Within DFT-r2SCAN, LuNiGe2Si (space group Cmmm) is found to have an enthalpy of formation of -0.56 eV per atom. Within DFT-r2SCAN, ScZrGe (space group I4/mmm) is found to have an enthalpy of formation of -0.73 eV per atom. Within DFT-r2SCAN, Na2Pt (space group P6/mmm) is found to have a volumetric mass density of 7.19 g/cm^3, a formation energy ΔEcp relative to the most competing phases of 42 meV/atom, an E_coh per atom of 2.79 eV per atom and a DOS at the Fermi level of 0.24 per eV per atom. When Zn2P2S6 (monoclinic, C2/m) is measured, the density is 3.24 g/cm³ (calculated from lattice parameters, X-ray). Within r²SCAN+rVV10, Zn2P2S6 (space group P-1) (no spin) is found to have a volumetric mass density of 3.00 g/cm^3 and an E_coh per atom of 3.41 eV per atom. LiBeSb (space group F-43m) was studied in DFT-r2SCAN, where its Fröhlich electron–LO-phonon coupling constant α for the conduction band equals 0.23, its large electron polaron binding energy equals 9.2 meV, its hole Fröhlich coupling constant α equals 0.20, its hole Fröhlich polaron binding energy E_pol equals 8.3 meV, its optical dielectric constant entering the Fröhlich polaron model equals 11.50 and its static dielectric constant used in the polaron calculation equals 14.7. Fe2RhPd (space group I4/mmm) was studied in r²SCAN, from the Fermi surface, where its average plasma frequency equals 3.28 eV. Within r²SCAN+rVV10, KBaCePaO6 (space group F-43m) is found to have a total magnetic moment per atom of 0.00 μB per atom. Within DFT-r2SCAN, edgarbaileyite (Hg6Si2O7) is found to have an enthalpy of formation of -1.41 eV per atom.